First-principles data

compound & case & method & equilibrium length of the product's new Si-Cl bond [Å] \\
\hline
β-Si3N4(0001) with 6.0 NH2 and 6.0 NH per nm² & etch step (*N)2(*NH)SiBr + HCl(g) → (*N)2(*NH)SiCl + HBr(g) (HCl replacing Br), 1.50 nm² cell & r2SCAN+rVV10 & 2.10 \\